Task: estimate the HSE06 hybrid DFT result for Al substituting for Ti (6-fold site) in Ti3C2Si (P63/mmc) (1 in 24).
Answer: substitution energy E_sub 3.09 eV

Q: What does r2SCAN+SOC give for arsenic substituting for phosphorus (next to 1 Si) in triclinic ZrSiP2 (P1) (1/14 substitution) (remark: doubtful: it includes the strain energy of another functional's geometry)?
A: The substitution energy E_sub is 0.38 eV.

Task: estimate the PET-OMat-S (machine-learned potential) result for germanium substituting for sulfur (2-fold site) in stibnite antimony(III) sulfide (1/24 substitution) (remark: doubtful: it includes the strain energy of another functional's geometry).
Answer: substitution energy E_sub 1.36 eV

Q: What does SevenNet-l3i5+D3(BJ) (machine-learned potential) give for arsenic substituting for sulfur (next to 1 Hf and 2 Sn) in monoclinic HfSn3S2Se6 (Pm) (1/4 substitution)?
A: The substitution energy E_sub is 1.56 eV.

Q: What does SevenNet-0 (machine-learned potential) give for La substituting for Eu in EuIrAl4Si2 (P4/mmm) (1 in 4)?
A: The substitution energy E_sub is -0.40 eV.

Task: estimate the PET-OMat-S (machine-learned potential) result for rhenium substituting for molybdenum in cubic NbMoCr4 (F-43m) (1/4 substitution).
Answer: substitution energy E_sub -0.15 eV

Q: What does PET-OMat-S (machine-learned potential) give for lanthanum substituting for barium (11-fold site) in monoclinic Ba2InTe4 (P2_1/m) (1/8 substitution)?
A: The substitution energy E_sub is -0.18 eV.

Q: What does HSE06 hybrid DFT give for platinum substituting for indium in hexagonal yttrium indate (P6_3cm) (1/6 substitution)?
A: The substitution energy E_sub is 4.19 eV.

Task: estimate the DFT (PBEsol) result for zirconium substituting for vanadium in triclinic CrV2S4 (P-1) (1/8 substitution).
Answer: substitution energy E_sub -0.57 eV

Task: estimate the DFT (PBEsol) result for selenium substituting for sulfur in orthorhombic cobalt arsenic sulfide (Pmn2_1) (1/8 substitution).
Answer: substitution energy E_sub 0.49 eV

Task: estimate the HSE06+D3(BJ) result for arsenic substituting for nitrogen (site 1 of 3) in monoclinic N5S5Cl (C2/c) (1/20 substitution) (remark: doubtful: it includes the strain energy of another functional's geometry).
Answer: substitution energy E_sub 0.33 eV

Task: estimate the r2SCAN meta-GGA result for nitrogen substituting for oxygen (2-fold site) in monoclinic LN (Pm) (1/18 substitution).
Answer: substitution energy E_sub 5.30 eV

Task: estimate the r2SCAN meta-GGA result for sodium substituting for zirconium in hexagonal HfZrAsP (P6_3mc) (1/8 substitution) (remark: doubtful).
Answer: substitution energy E_sub 2.49 eV

Q: What does HSE06 hybrid DFT give for S substituting for Se (next to 4 Sr and 2 Y) in Sr4YSe5 (I4/m) (1 in 15)?
A: The substitution energy E_sub is -0.11 eV.

Q: What does r2SCAN meta-GGA give for niobium substituting for tungsten in tetragonal ordered Mo0.5W0.5O3 (P4mm) (1/4 substitution) (remark: doubtful)?
A: The substitution energy E_sub is -0.14 eV.

Task: estimate the SCAN+rVV10 result for carbon substituting for arsenic (next to 3 As and 1 Fe) in monoclinic FeAs4 (C2/m) (1/24 substitution) (remark: doubtful: it includes the strain energy of another functional's geometry).
Answer: substitution energy E_sub 3.16 eV

Task: estimate the r2SCAN meta-GGA result for Hf substituting for Zr (site 2 of 2) in Zr4GaN2S (P-6m2) (1 in 16).
Answer: substitution energy E_sub 0.12 eV

Task: estimate the DFT (PBEsol) result for iridium substituting for ruthenium in tetragonal Ru2AlSi (P4/mmm) (1/16 substitution).
Answer: substitution energy E_sub -0.44 eV

Task: estimate the r2SCAN meta-GGA result for W substituting for Sc (8-fold site) in Sc4Pt3Ag (R-3m) (1 in 16).
Answer: substitution energy E_sub 3.47 eV

Q: What does BEEF-vdW give for Cr substituting for Mo in Mo2Si (I4/mcm) (1 in 16)?
A: The substitution energy E_sub is 0.47 eV.

Q: What does DFT (PBEsol) give for Be substituting for Si in A15 V3Si (Pm-3n) (1 in 8)?
A: The substitution energy E_sub is 2.29 eV.

Q: What does optB88-vdW give for potassium substituting for cesium in hexagonal Cs2AgAuTe2 (P-6m2) (1/8 substitution) (remark: doubtful: it includes the strain energy of another functional's geometry)?
A: The substitution energy E_sub is 0.36 eV.

Task: estimate the MACE-MPA-0 (machine-learned potential) result for germanium substituting for indium (site 1 of 6) in trigonal In3N2As (P3m1) (1/18 substitution).
Answer: substitution energy E_sub -0.20 eV

Q: What does DFT (PBEsol) give for tin substituting for aluminum in rhombohedral Ga4AlAs4Sb (R3m) (1/4 substitution) (remark: doubtful)?
A: The substitution energy E_sub is 1.23 eV.

Task: estimate the HSE06 hybrid DFT result for indium substituting for gold (next to 10 Au and 2 Ni) in cubic NiAu7 (Fm-3m) (1/28 substitution).
Answer: substitution energy E_sub -0.84 eV

Task: estimate the r2SCAN+D3(BJ)+SOC result for Zr substituting for Ti in Hf3TiAl8 (R3m) (1 in 4) (remark: doubtful: it includes the strain energy of another functional's geometry).
Answer: substitution energy E_sub -0.68 eV

Q: What does PET-OMat-S (machine-learned potential) give for rhodium substituting for zirconium in tetragonal dizirconium silicide (I4/mcm) (1/16 substitution)?
A: The substitution energy E_sub is 0.79 eV.

Task: estimate the BEEF-vdW result for mercury substituting for indium (16-fold site) in rhombohedral Cu7In6 (R-3m) (1/24 substitution) (remark: doubtful: it includes the strain energy of another functional's geometry).
Answer: substitution energy E_sub 0.44 eV

Task: estimate the DFT (PBEsol) result for germanium substituting for molybdenum (site 2 of 2) in monoclinic Zn3Mo2O9 (P2_1/m) (1/4 substitution).
Answer: substitution energy E_sub 5.62 eV

Q: What does r2SCAN+D3(BJ) give for cadmium substituting for gallium in rhombohedral gallium monosulfide (R-3m) (1/14 substitution)?
A: The substitution energy E_sub is 1.29 eV.

Task: estimate the DFT (PBEsol) result for iron substituting for nickel in monoclinic Pt3Ni2CuAl6 (P2/m) (1/4 substitution).
Answer: substitution energy E_sub 0.53 eV

Task: estimate the DFT-LDA result for antimony substituting for selenium (site 1 of 3) in orthorhombic ordered InSe0.75S0.25 (Imm2) (1/12 substitution) (remark: doubtful: it includes the strain energy of another functional's geometry).
Answer: substitution energy E_sub 1.94 eV